DFT results

According to CCSD(T)//ωB97X-D3(BJ), the gas-phase dissociative electron attachment e⁻ + styrene → Ph + C2H3⁻ (remark: not checked against measurements) has a thermochemical threshold at 0 K of 4.27 eV.
According to PBE0-D3(BJ)//ωB97X-D3(BJ), the gas-phase dissociative electron attachment e⁻ + SiH(OEt)3 → Si(OEt)3⁻ + H (remark: not checked against measurements) has a thermochemical threshold at 0 K of 2.57 eV.
According to PBE0-D3(BJ)//ωB97X-D3(BJ), the gas-phase dissociative electron attachment e⁻ + SiMe3(StBu) → SiMe2(StBu) + CH3⁻ (remark: not checked against measurements) has a thermochemical threshold at 0 K of 3.72 eV.
At the PBE0-D3(BJ)//ωB97X-D3(BJ) level, the reaction CF3CHFCF3(g) + e⁻ → CF3CHF⁻(g) + CF3⁺(g) + e⁻ (parent molecule: 1,1,1,2,3,3,3-heptafluoropropane) (remark: not checked against measurements) shows a thermochemical threshold at 0 K of 11.52 eV.